Calculated properties

1. wurtzite GaN, Mo(i) center, overall spin moment 3 μB when the defect charge is +3, 2 μB when it is +2: HSE06 hybrid DFT (remark: such values missed their lab check) lattice relaxation energy in charge state +3, starting from the relaxed structure of charge state +2 0.72 eV, Huang–Rhys factor for lattice relaxation after the charge-state change +2 → +3, evaluated in charge state +3 20, energy of the effective phonon mode at charge +3, 1D configuration coordinate for the +3/+2 transition 31 meV, lattice relaxation energy in charge state +2, starting from the relaxed structure of charge state +3 0.70 eV, Huang–Rhys factor for lattice relaxation after the charge-state change +3 → +2, evaluated in charge state +2 20, energy of the effective phonon mode at charge +2, 1D configuration coordinate for the +3/+2 transition 30 meV
2. α-quartz SiO2, Be(Si) center, overall spin moment 1 μB when the defect charge is -1, 0 μB when it is -2: HISS (remark: such values missed their lab check) lattice relaxation energy in charge state -1, starting from the relaxed structure of charge state -2 1.28 eV, Huang–Rhys factor for lattice relaxation after the charge-state change -2 → -1, evaluated in charge state -1 30, energy of the effective phonon mode at charge -1, 1D configuration coordinate for the -1/-2 transition 34 meV, lattice relaxation energy in charge state -2, starting from the relaxed structure of charge state -1 1.90 eV, Huang–Rhys factor for lattice relaxation after the charge-state change -1 → -2, evaluated in charge state -2 42, energy of the effective phonon mode at charge -2, 1D configuration coordinate for the -1/-2 transition 40 meV
3. monoclinic HfO2, Au(Hf) center, overall spin moment 1 μB when the defect charge is +2, 0 μB when it is +1: HISS (remark: such values missed their lab check) lattice relaxation energy in charge state +2, starting from the relaxed structure of charge state +1 1.24 eV, Huang–Rhys factor for lattice relaxation after the charge-state change +1 → +2, evaluated in charge state +2 38, energy of the effective phonon mode at charge +2, 1D configuration coordinate for the +2/+1 transition 28 meV, lattice relaxation energy in charge state +1, starting from the relaxed structure of charge state +2 1.34 eV, Huang–Rhys factor for lattice relaxation after the charge-state change +2 → +1, evaluated in charge state +1 39, energy of the effective phonon mode at charge +1, 1D configuration coordinate for the +2/+1 transition 30 meV
4. β-Si3N4 (P63/m, #176), N(Si) center, total spin moment of 1 μB in the 0 charge state and 0 μB in the -1 charge state, with a metastable structure in the -1 charge state: r2SCAN meta-GGA (remark: such values missed their lab check) lattice relaxation energy in charge state 0, starting from the relaxed structure of charge state -1 0.71 eV, Huang–Rhys factor for lattice relaxation after the charge-state change -1 → 0, evaluated in charge state 0 12, energy of the effective phonon mode at charge 0, 1D configuration coordinate for the 0/-1 transition 49 meV, lattice relaxation energy in charge state -1, starting from the relaxed structure of charge state 0 0.67 eV, Huang–Rhys factor for lattice relaxation after the charge-state change 0 → -1, evaluated in charge state -1 12, energy of the effective phonon mode at charge -1, 1D configuration coordinate for the 0/-1 transition 44 meV
5. InGaZnO4 (P2/m, #10), Co(Ga) center, ordered cation arrangement, net magnetization 3 μB (q = +1), 4 μB (q = 0): HISS (remark: the spin is unsure; a lower electronic state was found; such values missed their lab check) lattice relaxation energy in charge state +1, starting from the relaxed structure of charge state 0 0.88 eV, Huang–Rhys factor for lattice relaxation after the charge-state change 0 → +1, evaluated in charge state +1 19, energy of the effective phonon mode at charge +1, 1D configuration coordinate for the +1/0 transition 41 meV, lattice relaxation energy in charge state 0, starting from the relaxed structure of charge state +1 1.15 eV, Huang–Rhys factor for lattice relaxation after the charge-state change +1 → 0, evaluated in charge state 0 25, energy of the effective phonon mode at charge 0, 1D configuration coordinate for the +1/0 transition 43 meV
6. 4H-SiC, Se(C) center, at the h site of C, total magnetic moment 0 μ_B for q = +2 and 1 μ_B for q = +1: HISS (remark: such values missed their lab check) lattice relaxation energy in charge state +2, starting from the relaxed structure of charge state +1 0.77 eV, Huang–Rhys factor for lattice relaxation after the charge-state change +1 → +2, evaluated in charge state +2 14, energy of the effective phonon mode at charge +2, 1D configuration coordinate for the +2/+1 transition 51 meV, energy of the effective phonon mode at charge +1, 1D configuration coordinate for the +2/+1 transition 44 meV, luminescence band width at 0 K for capture of a hole by the defect with charge +1 0.51 eV
7. diamond cubic Si (Fd-3m, #227), As(i) center, overall spin moment 0 μB when the defect charge is +1, 1 μB when it is 0: HISS (remark: such values missed their lab check) lattice relaxation energy in charge state +1, starting from the relaxed structure of charge state 0 0.29 eV, lattice relaxation energy in charge state 0, starting from the relaxed structure of charge state +1 0.44 eV